optB88-vdW predicts that strontium copper sulfide (SrCu₂S₂) (I4/mmm) has a lowest optical phonon at the zone centre (negative if imaginary) of 86.13 cm⁻¹.
DFT (PBEsol) predicts that Ga₂CS (P-4m2) has a lowest optical phonon at the zone centre (negative if imaginary) of 146.4 cm⁻¹.
EAM (force field) predicts that intermetallic Ta₂Ti₃ (C2/m) has a lowest optical phonon at the zone centre (negative if imaginary) of 100.0 cm⁻¹.
DFT (PBEsol) predicts that nickel lead arsenide (Ni₅PbAs) (P4/mmm) has a lowest optical phonon at the zone centre (negative if imaginary) of 93.27 cm⁻¹.
PET-MAD-S 1.6+D3(BJ) (machine-learned potential) gives SbCl₅ (P2₁/c) (at 4 gigapascals) a lowest optical phonon at the zone centre (negative if imaginary) of 43.91 cm⁻¹.
rVV10 predicts that C₂₈H₁₂F₄N₄O₂S₂ (P-1) (at 3 gigapascals) has a lowest optical phonon at the zone centre (negative if imaginary) of 58.49 cm⁻¹.
DFT (PBEsol) gives ordered Ba₀.₈Sr₀.₂O (I4/m) a lowest optical phonon at the zone centre (negative if imaginary) of 52.55 cm⁻¹, a mean electronic relative permittivity of 4.226 and a long-wavelength refractive index (mean over directions) of 2.056.
DFT-LDA gives MgCuO2 (I4mm) a lowest optical phonon at the zone centre (negative if imaginary) of 121.3 cm⁻¹.
DFT (PBEsol) predicts that calcium iron lead oxide (Ca₂FePbO₆) (I4/m) (remark: not the ground state) has a lowest optical phonon at the zone centre (negative if imaginary) of -154.5 cm⁻¹.
MACE-MPA-0 (machine-learned potential) gives intermetallic PdAuAg₂Ga₆ (P2) a lowest optical phonon at the zone centre (negative if imaginary) of 32.63 cm⁻¹.
DFT (PBEsol) predicts that FeCo2Rh (Pmm2) (remark: not the ground state) has a lowest optical phonon at the zone centre (negative if imaginary) of 133.5 cm⁻¹.
MACE-MPA-0 (machine-learned potential) gives Ca₈Bi₃PO₂ (Amm2) a lowest optical phonon at the zone centre (negative if imaginary) of 22.14 cm⁻¹.
DFT (PBEsol) gives ordered Cd₀.₂₅Hg₀.₇₅S₀.₂₅Te₀.₇₅ (Amm2) a lowest optical phonon at the zone centre (negative if imaginary) of 18.90 cm⁻¹.
MACE-MPA-0 (machine-learned potential) gives lutetium zirconium tin oxide (Lu₄ZrSn₃O₁₄) (R-3m) a lowest optical phonon at the zone centre (negative if imaginary) of 34.83 cm⁻¹.
MACE-MPA-0 (machine-learned potential) predicts that intermetallic MoAg₄ (I4/m) has a lowest optical phonon at the zone centre (negative if imaginary) of 102.1 cm⁻¹.
PET-MAD-S 1.6 (machine-learned potential) predicts that intermetallic TlNa₂Bi (Pmmn) has a lowest optical phonon at the zone centre (negative if imaginary) of 29.63 cm⁻¹.
DFT (PBEsol) gives InAlO3 (R3c) (-1.5% biaxial strain in the (0001) plane, other dimensions held) a lowest optical phonon at the zone centre (negative if imaginary) of 148.2 cm⁻¹, a mean electronic relative permittivity of 4.193, a long-wavelength refractive index (mean over directions) of 2.048 and a birefringence (extraordinary less ordinary index) of -0.060.
r2SCAN meta-GGA predicts that Cs4Cu2PSb (Amm2) has a lowest optical phonon at the zone centre (negative if imaginary) of 37.58 cm⁻¹.
GFN1-xTB (tight binding) gives Ga6P4SbAs (C222) a lowest optical phonon at the zone centre (negative if imaginary) of 57.66 cm⁻¹.
DFT (PBEsol) predicts that intermetallic UIrGa₅ (P4/mmm) (+1% [100] uniaxial strain) has a lowest optical phonon at the zone centre (negative if imaginary) of 100.3 cm⁻¹.
PET-OMat-S (machine-learned potential) predicts that nickel bismuth telluride (Ni₃Bi₂Te₂) (C2/m) has a lowest optical phonon at the zone centre (negative if imaginary) of 54.76 cm⁻¹.
DFT-LDA gives AgAuPbO2 (C2/c) (remark: doubtful: it relaxed to a cell whose proportions differ from the given one's by over 8%) a lowest optical phonon at the zone centre (negative if imaginary) of 31.60 cm⁻¹.
CHGNet 0.3.0+D3(BJ) (machine-learned potential) gives C₆H₁₆ClN (P31c) (at 1 gigapascals) a lowest optical phonon at the zone centre (negative if imaginary) of 29.63 cm⁻¹.
rVV10 predicts that C34H42N6NiS4 (P-1) (at 2 GPa) (remark: doubtful: the cell isn't fully relaxed) has a lowest optical phonon at the zone centre (negative if imaginary) of 31.32 cm⁻¹.